Simulation summary

HSE06 hybrid DFT predicts that the (110) surface of HfIr2Zn [Fm-3m] (8.8 Å film) has a N(E) within ~0.2 eV of E_F of 0.408 states/eV per atom.
HSE06 hybrid DFT gives RuV8 [I4/mmm] a N(E) within ~0.2 eV of E_F of 0.930 states/eV per atom.
mBEEF gives Nb3Si2 [P4/mbm] a N(E) within ~0.2 eV of E_F of 0.592 states/eV per atom.
DFT (PBEsol) gives the (010) surface of MnTiVS4 [Cm] (4.9 Å film) a N(E) within ~0.2 eV of E_F of 0.537 states/eV per atom, a spin polarisation near the Fermi level of -6.05 % and a largest atomic spin magnetic moment of 2.065 μ_B.
HISS predicts that NiDySb2 [P4/nmm] has a N(E) within ~0.2 eV of E_F of 0.392 states/eV per atom, a spin polarisation near the Fermi level of -6.91 % and a largest atomic spin magnetic moment of 5.053 μ_B.
r2SCAN meta-GGA predicts that a film with its surfaces parallel to the (100) planes of Ga2ZnPt2 (thickness ≈ 14 Å, indices referred to the ordered cell, Al substituted for the outermost Ga) has a N(E) within ~0.2 eV of E_F of 0.291 states/eV per atom.
r2SCAN meta-GGA gives the (11-20) surface of UCu2P2 [P-3m1] (7.7 Å film) a N(E) within ~0.2 eV of E_F of 0.661 states/eV per atom, a spin polarisation near the Fermi level of 35.02 % and a largest atomic spin magnetic moment of 2.516 μ_B.
DFT (PBEsol) predicts that a (010)-oriented surface of In2Ni2Ca [C2/m] (6.0 Å thick layer) has a N(E) within ~0.2 eV of E_F of 0.662 states/eV per atom.
DFT (PBEsol) predicts that a (100)-oriented surface of W3Si4 [I4/mmm] (7.9 Å thick layer) has a N(E) within ~0.2 eV of E_F of 0.562 states/eV per atom.
r2SCAN meta-GGA gives the (11-20) surface of Ba2ZnAl [R3m] (8.9 Å film) a N(E) within ~0.2 eV of E_F of 1.078 states/eV per atom.
AM05 gives a (100) film of Ca2Cu2Ga (about 8 Å thick, with Mg for the outermost Ca) a N(E) within ~0.2 eV of E_F of 0.502 states/eV per atom.
DFT (PBEsol) gives a (100)-oriented surface of CoRhP [P4/nmm] (14.0 Å thick layer) a N(E) within ~0.2 eV of E_F of 0.907 states/eV per atom.
DFT (PBEsol) gives the (101) surface of Sc2BiO2 [I4/mmm] (10.5 Å film) (remark: doubtful) a N(E) within ~0.2 eV of E_F of 0.087 states/eV per atom.
HSE06 hybrid DFT predicts that a film with its surfaces parallel to the (11-20) planes of Hg2Yb (thickness ~10 Å, Mg replacing the outermost Hg atoms) (remark: doubtful) has a N(E) within ~0.2 eV of E_F of 0.709 states/eV per atom.
HSE06 hybrid DFT gives Os2B3 [P63/mmc] a N(E) within ~0.2 eV of E_F of 0.121 states/eV per atom.
r2SCAN meta-GGA predicts that a (11-20)-oriented surface of IrB3 [P63/mmc] (4.4 Å thick layer) has a N(E) within ~0.2 eV of E_F of 0.440 states/eV per atom.